Computed values

2×1-reconstructed Si(100) slab with both atoms of every dimer singly H-terminated, surface Si atom (bonded to H and 2 Si, and to S of the adsorbate; 0.1 Å above the adsorbate-free surface's top heavy atom) beside reacted COS (inserted into a surface Si-Si bond), coverage 0.85 × 10¹⁴ cm⁻² by HSE06 ΔSCF on r2SCAN+rVV10 geometries (remark: its lab check passed, but had no case like this; other products may be lower) => core-level Si 2p3/2 binding energy (from the vacuum level of the adsorbate-free surface, calibrated to one measured line) 104.71 eV, core-level Si 2p3/2 binding-energy shift (relative to the substrate's own line) 0.80 eV
(0001) surface of β-Si3N4 with NH2 and NH coverages of 6.0 and 6.0 nm⁻², surface Si atom (bonded to 3 N, and to Si of the adsorbate; 1.4 Å below the adsorbate-free surface's top heavy atom) beside reacted SiF2 (turned into F2H2NSi (with NH2 from the slab, on Si)), coverage 0.67 × 10¹⁴ cm⁻² by PBEsol ΔSCF on r2SCAN+rVV10 geometries (remark: its lab check passed, but had no case like this; other products may be lower) => core-level Si 2p3/2 binding energy (from the vacuum level of the adsorbate-free surface, calibrated to one measured line) 104.35 eV, core-level Si 2p3/2 binding-energy shift (relative to the substrate's own line) -0.20 eV
α-cristobalite SiO2(101) with OSiMe3 and OH coverages of 2.4 and 2.4 nm⁻², surface Si atom (bonded to O and 2 C, and to F of the adsorbate; 1.4 Å below the adsorbate-free surface's top heavy atom) beside reacted SiF4 (split into CH3F3Si (with CH3 from the slab, with no bond to the surface) and F (on Si)), coverage 0.61 × 10¹⁴ cm⁻² by HSE06 ΔSCF on r2SCAN+rVV10 geometries (remark: its lab check passed, but had no case like this; one of several forms of this termination; other products may be lower) => core-level Si 2p3/2 binding energy (from the vacuum level of the adsorbate-free surface, calibrated to one measured line) 107.36 eV, core-level Si 2p3/2 binding-energy shift (relative to the substrate's own line) -0.51 eV
bare NiSi(010), in the setting Pnma, whose b is the shortest axis, surface Si atom (bonded to 4 Ni and Si, and to F of the adsorbate; 0.1 Å above the adsorbate-free surface's top heavy atom) beside reacted hexafluorobutadiene (split into C4F5 (on Ni and Si) and F (on Si)), coverage 0.89 per nm² by r2SCAN ΔSCF on r2SCAN+rVV10 geometries (remark: its lab check passed, but had no case like this; the thin slab distorts; the surface is metastable, as it has a lower form; other products may be lower) => core-level Si 2p3/2 binding energy (from the Fermi level, calibrated to one measured line) 100.19 eV, core-level Si 2p3/2 binding-energy shift (relative to the substrate's own line) 0.62 eV, initial-state part of the Si 2p3/2 shift (relative to the substrate's own line) 0.35 eV, final-state (screening) part of the Si 2p3/2 shift (relative to the substrate's own line) 0.27 eV
Si0.5Ge0.5(100)-(2×1), with one H on each dimer atom, surface Si atom (bonded to Si and 2 Ge, and to O of the adsorbate; 0.1 Å below the adsorbate-free surface's top heavy atom) beside reacted acetic acid (turned into C2H5O2 (with H from the slab, on Si)), coverage 0.82 per nm² by HSE06 ΔSCF on r2SCAN+rVV10 geometries (remark: one random arrangement of the alloy; other products may be lower) => core-level Si 2p3/2 binding energy (from the vacuum level of the adsorbate-free surface, calibrated to one measured line) 104.83 eV, core-level Si 2p3/2 binding-energy shift (relative to the substrate's own line) 0.83 eV
clean RuAl(110), Si atom (bonded to 4 C) of intact adsorbed SiMe4, coverage 1.00 × 10¹⁴ cm⁻² by PBEsol ΔSCF on r2SCAN+rVV10 geometries (remark: its lab check passed, but had no case like this; the hole is probably overscreened in this small cell) => core-level Si 2p3/2 binding energy (from the Fermi level, calibrated to one measured line) 100.29 eV
W(110) (clean surface), Si atom (in C6H15O3Si; bonded to 3 O, and to W of the surface) of reacted Si(OEt)4 (split into C6H15O3Si (on W) and C2H5O (on W)), coverage 0.88 × 10¹⁴ cm⁻² by PBEsol ΔSCF on r2SCAN+rVV10 geometries (remark: its lab check passed, but had no case like this; other products may be lower) => core-level Si 2p3/2 binding energy (from the Fermi level, calibrated to one measured line) 101.06 eV